Formula; Case; Theory; Remark; Hf 4f7/2 BE (vs. E_vac of the adsorbate-free surface, one-point calibration to experiment) [eV]
clean (001)-oriented monoclinic HfO2 surface; "surface Hf atom (bonded to 4 O, and to O of the adsorbate; 0.8 Å below the adsorbate-free surface's top heavy atom) beside intact adsorbed HCOOH, at a coverage of 0.95/nm²"; r2SCAN ΔSCF on r2SCAN+rVV10 geometries; "its lab check passed, but had no case like this; the surface is metastable, as it has a lower form; its calibration, in a metal, may not carry over; at best metastable, as a reacted form is lower; a bond of the surface opens; less sure for a transition metal in a compound"; 21.96